Calculated properties

* W adatom on freestanding h-BN monolayer with one B vacancy and 3 O substituents on its rim: RPBE on r²SCAN+rVV10 geometries (remark: the same calculation in r2SCAN+rVV10 missed its lab check; a lower state that displaces an atom of the sheet isn't counted) binding energy at the most stable site, relative to the free atom (positive = bound) -0.18 eV, energy of the lowest-energy site referenced to the adatom on the pristine sheet 0.06 eV
* one Sc atom on free-standing pristine monolayer 1H-WS2: rev-vdW-DF2 on r²SCAN+rVV10 geometries (remark: the same calculation in r2SCAN+rVV10 missed its lab check) binding energy at the most stable site, relative to the free atom (positive = bound) 1.81 eV, ΔETS for atom permeation, referenced to the gas-phase atom 2.18 eV
* Hf adatom on free-standing 1H-MoS2 monolayer with a Mo monovacancy: HSE06+rVV10 on r²SCAN+rVV10 geometries (remark: the same calculation in r2SCAN+rVV10 missed its lab check) binding energy at the most stable site, relative to the free atom (positive = bound) 15.41 eV, energy of the lowest-energy site referenced to the adatom on the pristine sheet -12.78 eV
* one Sn atom on free-standing monolayer 1H-TaS2 with two S vacancies, one in each face and as close as they can be: RPBE on rev-vdW-DF2 geometries (remark: the same calculation in r2SCAN+rVV10 missed its lab check) binding energy at the most stable site, relative to the free atom (positive = bound) 3.14 eV, ΔETS for atom permeation, referenced to the gas-phase atom -0.65 eV, energy of the lowest-energy site referenced to the adatom on the pristine sheet -0.03 eV, ETS for penetration vs. adatom on the pristine sheet 2.46 eV
* one Ru atom on free-standing monolayer h-BN with a four-atom hole (one N and its three neighbours) whose 6 rim atoms each carry one H: RPBE on r²SCAN+rVV10 geometries (remark: the same calculation in r2SCAN+rVV10 missed its lab check; a lower state that displaces an atom of the sheet isn't counted) binding energy at the most stable site, relative to the free atom (positive = bound) 0.40 eV, energy of the lowest-energy site referenced to the adatom on the pristine sheet -0.06 eV
* one platinum atom on free-standing graphene with a six-atom hole (one ring) whose 6 rim atoms are replaced by nitrogen: HSE06+rVV10 on r²SCAN+rVV10 geometries (remark: the same calculation in r2SCAN+rVV10 missed its lab check) binding energy at the most stable site, relative to the free atom (positive = bound) 3.81 eV, energy of the lowest-energy site referenced to the adatom on the pristine sheet -2.21 eV
* Cu in Fm-3m, complex of an interstitial C atom and a substitutional F_Cu defect, 108-atom host supercell: RPBE on rescaled r²SCAN geometries (remark: not checked against measurements) binding energy of the lowest-energy configuration found (positive = attractive) 0.193 eV
* Zn single atom on free-standing 1H-phase MoS2 monolayer with one Nb dopant occupying one Mo site: r²SCAN+rVV10 (remark: this method missed its lab check) binding energy at the most stable site, relative to the free atom (positive = bound) 1.02 eV, ΔETS for atom permeation, referenced to the gas-phase atom 4.16 eV, energy of the Zn atom at its global minimum site, bulk Zn as reference 0.67 eV, energy at the through-sheet saddle point with respect to bulk zinc 5.85 eV, energy of the lowest-energy site referenced to the adatom on the pristine sheet -0.83 eV, ETS for penetration vs. adatom on the pristine sheet 4.36 eV
* single Co atom on freestanding graphene with a four-atom vacancy (one C atom and its three neighbours missing): RPBE on r²SCAN+rVV10 geometries (remark: the same calculation in r2SCAN+rVV10 missed its lab check) binding energy at the most stable site, relative to the free atom (positive = bound) 2.83 eV, energy of the lowest-energy site referenced to the adatom on the pristine sheet -2.69 eV
* one Ir atom on free-standing monolayer 1T-HfS2 with one S vacancy in the upper face: RPBE on r²SCAN+rVV10 geometries (remark: the same calculation in r2SCAN+rVV10 missed its lab check) binding energy at the most stable site, relative to the free atom (positive = bound) 5.50 eV, ΔETS for atom permeation, referenced to the gas-phase atom -3.60 eV, energy of the lowest-energy site referenced to the adatom on the pristine sheet -1.36 eV, ETS for penetration vs. adatom on the pristine sheet 0.53 eV
* one Cu atom on suspended single-layer 1T-ZrS2 with a closest-spaced pair of V_S, one per face: r²SCAN+rVV10 (remark: this method missed its lab check; the empty opening is metastable) binding energy at the most stable site, relative to the free atom (positive = bound) 3.82 eV, ΔETS for atom permeation, referenced to the gas-phase atom -2.73 eV, energy of the Cu atom at its global minimum site, bulk Cu as reference 0.32 eV, energy at the through-sheet saddle point with respect to bulk copper 1.41 eV, energy of the lowest-energy site referenced to the adatom on the pristine sheet -0.57 eV, ETS for penetration vs. adatom on the pristine sheet 0.53 eV
* Al in Fm-3m, interstitial H paired with Cu substituting for Al, 108-atom host supercell: r²SCAN (remark: not checked against measurements) binding energy of the lowest-energy configuration found (positive = attractive) 0.070 eV
* Sc single atom on pristine 1T-phase ZrS2 monolayer, free-standing: rev-vdW-DF2 on r²SCAN+rVV10 geometries (remark: the same calculation in r2SCAN+rVV10 missed its lab check; may not be converged) binding energy at the most stable site, relative to the free atom (positive = bound) 4.92 eV, ΔETS for atom permeation, referenced to the gas-phase atom -2.32 eV
* 1H-TaS2 monolayer, free-standing, with one top-side S point vacancy and one In atom: r²SCAN+rVV10 on rev-vdW-DF2 geometries (remark: this method missed its lab check; noisy, as this method makes the sheet falsely magnetic; a site away from the opening is lower) binding energy at the most stable site, relative to the free atom (positive = bound) 2.78 eV, energy of the lowest-energy site referenced to the adatom on the pristine sheet 0.26 eV
* one Ni atom on suspended single-layer 1T-SnS2 with a closest-spaced pair of V_S, one per face: HSE06+rVV10 on r²SCAN+rVV10 geometries (remark: the same calculation in r2SCAN+rVV10 missed its lab check) binding energy at the most stable site, relative to the free atom (positive = bound) 4.12 eV, ΔETS for atom permeation, referenced to the gas-phase atom -2.49 eV, energy of the lowest-energy site referenced to the adatom on the pristine sheet -0.79 eV, ETS for penetration vs. adatom on the pristine sheet 0.85 eV
* Al single atom on free-standing 1H-phase MoS2 monolayer with one Nb dopant occupying one Mo site: RPBE on r²SCAN+rVV10 geometries (remark: the same calculation in r2SCAN+rVV10 missed its lab check) binding energy at the most stable site, relative to the free atom (positive = bound) 3.00 eV, ΔETS for atom permeation, referenced to the gas-phase atom 2.21 eV, energy of the lowest-energy site referenced to the adatom on the pristine sheet -2.01 eV, ETS for penetration vs. adatom on the pristine sheet 3.20 eV